We ran HSE06 on ordered Hg$_{0.5}$Cd$_{0.25}$Zn$_{0.25}$Te (I$\bar{4}$) and found that its theoretical band gap is 0.82 eV.
When V$_{2}$Cu$_{5}$Pd (C222) is calculated with r2SCAN (remark: not the ground state), the theoretical band gap is 0.00 eV.
We ran HSE06+BSE on BeLiVO$_{4}$ (I$\bar{4}$) (+0.75% biaxial strain in the (100) plane) and found that its binding energy of the lowest direct exciton is 2.181 eV, its energy of the lowest bright exciton is 3.541 eV and its refractive index at 589 nm with excitons is 1.957.
We ran PBEsol+SOC on TaNiCo2Cu2 (Imm2) and found that its density of states within about 0.4 eV of the Fermi level is 0.954 states/eV per atom, its largest spin moment on one atom is 0.813 μB and its largest orbital moment on one atom, in size is 0.061 μB.
We ran PBEsol on Rb$_{2}$NaGaI$_{4}$ (P2/m) and found that its shear modulus (Hill average) is 6.85 GPa, its Young's modulus (Hill average) is 17.78 GPa, its Poisson's ratio (Hill average) is 0.298, its longitudinal speed of sound in a polycrystal is 2.450 km/s and its transverse speed of sound in a polycrystal is 1.313 km/s.
We ran r2SCAN+D3(BJ)+SOC on Hf$_{2}$PdCu$_{3}$ (P4mm) and found that its density of states within about 0.2 eV of the Fermi level is 0.398 states/eV per atom.
We ran r2SCAN on BaSi2 (P4332) (+1.5% uniaxial strain along [001], other dimensions held) and found that its energy relative to the unstrained cell is 1.652 meV/atom and its uniaxial stress, positive in tension is 1.353 GPa.
We ran rev-vdW-DF2 on BaCO3 (R3m) (-1% biaxial strain in the (0001) plane) and found that its energy relative to the unstrained cell is 0.967 meV/atom and its mean in-plane stress, positive in tension is -0.992 GPa.
We ran MACE-MPA-0 (machine-learned potential) on In2AlNSb2 (I-4m2) (remark: doubtful: the cell is unstable against strain in DFT) and found that its elastic constant C44 is 27.97 GPa, its Poisson's ratio (Hill average) is 0.357, its Vickers hardness (empirical estimate) is 2.889 GPa, its longitudinal speed of sound in a polycrystal is 3.979 km/s, its transverse speed of sound in a polycrystal is 1.875 km/s and its elastic Debye temperature is 211.7 K.
When ordered Sr$_{1.5}$Ca$_{0.5}$Pt$_{2}$Ga (C2) is calculated with MACE-MPA-0 (machine-learned potential), the shear modulus (Hill average) is 31.32 GPa, the Young's modulus (Hill average) is 80.76 GPa, the highest zone-centre vibration of the computed cell is 179.3 cm⁻¹, the energy of mixing from Ca2Pt2Ga and Sr2Pt2Ga in the Immm structure is 7.063 meV/atom, the Poisson's ratio (Hill average) is 0.289 and the longitudinal speed of sound in a polycrystal is 3.496 km/s.
We ran r2SCAN on Pb$_{2}$Fe$_{2}$OS$_{2}$F$_{2}$ (I4/mmm) (at 4 GPa) and found that its volume is 15.8 Å³ per atom.
When BiInO$_{3}$ (R3c) is calculated with r2SCAN, the theoretical smallest direct gap is 3.725 eV.
We ran HSE06 on ZrSnSi$_{2}$CGe$_{3}$ (Cm) and found that its lowest optical phonon at the zone centre (negative if imaginary) is 52.54 cm⁻¹.
When ordered MgS$_{0.2}$Se$_{0.8}$ (R3m) is calculated with SevenNet-l3i5+D3(BJ) (machine-learned potential), the bulk modulus is 50 GPa.
We ran BEEF-vdW on Zr$_{4}$C$_{2}$AsSe (P$\bar{6}$m2) and found that its volume is 16.6 Å³ per atom.
We ran LDA on Pb$_{5}$GeSe$_{6}$ (C2/m) (remark: doubtful: it includes the strain energy of another functional's geometry) and found that its formation energy is -0.51 eV per atom.
When LaNi4Zn (Cmmm) is calculated with HSE06, the theoretical band gap is 0.00 eV.
When PbS$_{2}$ (I4/mcm) is calculated with PBEsol, the volume is 22.9 Å³ per atom.
We ran AM05 on ordered CdAs$_{0.75}$P$_{1.25}$ (P2) and found that its volume is 22.7 Å³ per atom.
When YHfB$_{4}$ (Immm) is calculated with HSE06, the density of states within about 0.2 eV of the Fermi level is 0.160 states/eV per atom.
We ran LDA on Ge$_{5}$C$_{3}$ (Cm) (+2% biaxial strain in the (001) plane, other dimensions held) and found that its density of states within about 0.2 eV of the Fermi level is 0.107 states/eV per atom, its energy relative to the unstrained cell is 9.855 meV/atom and its mean in-plane stress, positive in tension is 5.500 GPa.
We ran MACE-MPA-0 (machine-learned potential) on Pt$_{2}$CdAl (P4/mmm) (remark: without LO-TO splitting) and found that its highest zone-center phonon is 279 cm⁻¹.
When Ti$_{2}$TaMo$_{3}$ (P3m1) is calculated with r2SCAN+D3(BJ)+SOC, the theoretical band gap is 0.00 eV.
We ran BEEF-vdW on MgCd2AsClI2 (Pm) and found that its lowest optical phonon at the zone centre (negative if imaginary) is 23.44 cm⁻¹.